First-principles data

- monoclinic HfO2 in P21/c, Ba on Hf's site next to Ta on Hf's site, net spin 1 μB at charge 0 and 0 μB at charge -1, in a metastable form at charge -1: HISS (remark: one charge is never the lowest (negative U); the host also self-traps holes; such values missed their lab check) photon energy of vertical emission on hole capture at charge -1, if radiative 0.46 eV, Franck-Condon photoionization energy for hole release from charge 0 3.65 eV
- 4H-carborundum, (Cl_C + F_i) complex, at the h site of C, total magnetic moment 1 μ_B for q = +1 and 0 μ_B for q = 0: HISS (remark: such values missed their lab check) classical (Franck-Condon) emission energy for radiative electron capture at charge +1 0.38 eV, vertical photoionisation energy for electron release from charge state 0 1.28 eV, photon energy of vertical emission on hole capture at charge 0, if radiative 2.40 eV, Franck-Condon photoionization energy for hole release from charge +1 3.30 eV
- 2H-aluminium nitride, Mo_Al center, total magnetic moment 0 μB for q = +3 and 1 μB for q = +2: HISS (remark: such values missed their lab check) classical (Franck-Condon) emission energy for radiative electron capture at charge +3 4.55 eV, vertical photoionisation energy for electron release from charge state +2 6.28 eV, photon energy of vertical emission on hole capture at charge +2, if radiative 0.33 eV, Franck-Condon photoionization energy for hole release from charge +3 2.07 eV
- ordered Hf0.5Zr0.5O2 in Pc, (Sc_Hf + Vac_O) complex, 2Hf+1Zr-coordinated O site (mean 2.11 Å), net spin polarization 1 μB in the 0 charge state and 0 μB in the -1 charge state, -1 state taken in its metastable configuration: HISS (remark: the host also self-traps holes; such values missed their lab check) photon energy of vertical emission on hole capture at charge -1, if radiative 4.16 eV, Franck-Condon photoionization energy for hole release from charge 0 6.07 eV
- monoclinic gallium sesquioxide, (N_O + Vac_O) complex, O sites: CN = 4 to Ga, d_avg = 2.01 Å, and CN = 3 to Ga, d_avg = 1.87 Å, M = 1 μB (q = +2), 0 μB (q = +1), metastable at q = +1: DD-r2SCAN (remark: such values missed their lab check) classical (Franck-Condon) emission energy for radiative electron capture at charge +2 1.25 eV, vertical photoionisation energy for electron release from charge state +1 3.58 eV